Q: What does RPBE give for a carbon dangling bond back-bonded to three silicon atoms near the interface of SiO$_{2}$ on the polar basal faces of 4H-SiC (model #3) (0.8 Å into the 4H-SiC from interface 2, the C face, (000-1), of 4H-SiC against SiO2, total charge 0, reaction: C• + H2 → C-H + H) (remark: one path at one site in one model; the same calculation in HSE06 missed its lab check)?
A: The energy of the initial state relative to the neutral dangling bond alone and H2 in the gas is 0.53 eV, the energy of the transition state relative to the neutral dangling bond alone and H2 in the gas is 1.15 eV, the energy of the final state relative to the neutral dangling bond alone and H2 in the gas is 0.76 eV and the reaction energy from separated reactants to separated products is 0.46 eV.

Task: estimate the r2SCAN meta-GGA result for a Ga dangling bond (backed by three N) near the interface of SiO2 on GaN(1-100) (0.7 Å into the GaN from interface 2, total charge 0, reaction: Ga• + H2 → Ga-H + H) (remark: one path at one site in one model; not checked against measurements).
Answer: energy of the initial state relative to the neutral dangling bond alone and H2 in the gas 0.09 eV and reaction energy from separated reactants to separated products 1.35 eV

Task: estimate the RPBE result for a Si dangling bond (backed by three Si, a centre of the Pb family) near the interface of SiO$_{2}$/Si(001) (model 3) (0.9 Å into the Si from interface 1, total charge 0, reaction: Si• + H2 → Si-H + H) (remark: one path at one site in one model; the released atom ends up bonded, not free; the same calculation in HSE06 missed its lab check).
Answer: energy of the initial state relative to the neutral dangling bond alone and H2 in the gas 0.31 eV, energy of the transition state relative to the neutral dangling bond alone and H2 in the gas 1.59 eV, energy of the final state relative to the neutral dangling bond alone and H2 in the gas 0.81 eV and reaction energy from separated reactants to separated products 1.31 eV

Task: estimate the RPBE result for a Si dangling bond (backed by three N) near the interface of Si3N4 on the polar faces of Al0.25Ga0.75N (5.1 Å into the amorphous Si3N4 from interface 2, the N face, (000-1), of Al0.25Ga0.75N against Si3N4, total charge 0, reaction: Si• + H2 → Si-H + H) (remark: one path at one site in one model; not checked against measurements).
Answer: energy of the initial state relative to the neutral dangling bond alone and H2 in the gas 0.69 eV, energy of the transition state relative to the neutral dangling bond alone and H2 in the gas 1.22 eV, energy of the final state relative to the neutral dangling bond alone and H2 in the gas 1.18 eV and reaction energy from separated reactants to separated products 0.83 eV

Q: What does HSE06 hybrid DFT give for a Si dangling bond (backed by three Si, a centre of the Pb family) near the interface of SiO$_{2}$ on biaxially strained Si$_{0.75}$Ge$_{0.25}$(110) (in-plane lattice constant of Si) (0.9 Å into the Si0.75Ge0.25 from interface 1, total charge 0, reaction: Si• + H2 → Si-H + H) (remark: one path at one site in one model; the released atom ends up bonded, not free; the reactants have a lower arrangement; this method missed its lab check)?
A: The energy of the initial state relative to the neutral dangling bond alone and H2 in the gas is 0.30 eV.

Q: What does r2SCAN meta-GGA give for a threefold-coordinated Ge atom with one dangling bond and three O neighbours, near the interface between GeO$_{2}$ and Ge(111) (5.9 Å into the amorphous GeO2 from interface 2, total charge 0, reaction: Ge• + H2 → Ge-H + H) (remark: one path at one site in one model; not checked against measurements)?
A: The energy of the initial state relative to the neutral dangling bond alone and H2 in the gas is -0.02 eV, the energy of the transition state relative to the neutral dangling bond alone and H2 in the gas is 1.04 eV, the energy of the final state relative to the neutral dangling bond alone and H2 in the gas is 0.98 eV and the reaction energy from separated reactants to separated products is 1.05 eV.

Q: What does RPBE give for a •N≡Ga3 center near the Si$_{3}$N$_{4}$ interface with polar GaN surfaces (0.9 Å into the GaN from interface 2, the N face, (000-1), of GaN against Si3N4, total charge 0, reaction: N• + H2 → N-H + H) (remark: one path at one site in one model; the released atom ends up bonded, not free; the start is hardly a minimum; not checked against measurements)?
A: The energy of the initial state relative to the neutral dangling bond alone and H2 in the gas is 1.20 eV.

Task: estimate the r2SCAN+rVV10 result for an N dangling bond (backed by three Ga) near the interface of Al$_{2}$O$_{3}$ on GaN(0001) (1.1 Å into the GaN from interface 2, the N face, (000-1), of GaN against Al2O3, total charge 0, reaction: N• + H2 → N-H + H) (remark: one path at one site in one model; the start was held apart, and is no minimum; the released atom ends up bonded, not free; not checked against measurements).
Answer: energy of the initial state relative to the neutral dangling bond alone and H2 in the gas 0.48 eV

Task: estimate the RPBE result for an N dangling bond (backed by three Ga) near the interface of Al$_{2}$O$_{3}$ on Al$_{0.25}$Ga$_{0.75}$N(0001) (1.0 Å into the Al0.25Ga0.75N from interface 2, the N face, (000-1), of Al0.25Ga0.75N against Al2O3, total charge 0, reaction: N• + H2 → N-H + H) (remark: one path at one site in one model; the start was held apart, and is no minimum; not checked against measurements).
Answer: energy of the initial state relative to the neutral dangling bond alone and H2 in the gas 0.97 eV

Q: What does HISS give for a dangling bond of N3≡Ga• type near the GaN(0001)/HfO$_{2}$ interface (0.7 Å into the GaN from interface 1, the Ga face, (0001), of GaN against HfO2, total charge 0, reaction: Ga• + H2 → Ga-H + H) (remark: one path at one site in one model; the released atom ends up bonded, not free; not checked against measurements)?
A: The energy of the initial state relative to the neutral dangling bond alone and H2 in the gas is 0.27 eV and the reaction energy from separated reactants to separated products is 0.94 eV.

Q: What does RPBE give for a Si dangling bond (two Si and one O back bonds) near the interface of La-doped HfO$_{2}$/SiO$_{2}$/Si(001) (0.5 Å into the Si from interface 1, the upper (001) face of Si against SiO2, total charge 0, reaction: Si• + H2 → Si-H + H) (remark: one path at one site in one model; the released atom ends up bonded, not free; may include a change elsewhere in the stack; the same calculation in HSE06 missed its lab check)?
A: The energy of the initial state relative to the neutral dangling bond alone and H2 in the gas is 0.15 eV, the energy of the transition state relative to the neutral dangling bond alone and H2 in the gas is 1.19 eV and the reaction energy from separated reactants to separated products is 1.11 eV.

Task: estimate the HSE06 hybrid DFT result for a Si dangling bond (backed by three Si, a model of the Pb1 centre) near the interface of Si4O5N2 on Si(001) (1.0 Å into the Si from interface 2, total charge 0, reaction: Si• + H2 → Si-H + H) (remark: one path at one site in one model; the released atom ends up bonded, not free; this method missed its lab check).
Answer: energy of the initial state relative to the neutral dangling bond alone and H2 in the gas 0.43 eV, energy of the transition state relative to the neutral dangling bond alone and H2 in the gas 1.38 eV, energy of the final state relative to the neutral dangling bond alone and H2 in the gas 0.85 eV and reaction energy from separated reactants to separated products 1.20 eV

Task: estimate the RPBE result for an In dangling bond (backed by two As and one O) near the interface of HfO2 on In-terminated InAs(001) (0.3 Å into the InAs from interface 1, the upper cation-terminated (001) face of InAs against HfO2, total charge 0, reaction: In• + H2 → In-H + H) (remark: one path at one site in one model; the released atom ends up bonded, not free; an end point may not be fully relaxed; not checked against measurements).
Answer: energy of the initial state relative to the neutral dangling bond alone and H2 in the gas 0.49 eV, energy of the transition state relative to the neutral dangling bond alone and H2 in the gas 1.84 eV and reaction energy from separated reactants to separated products 2.30 eV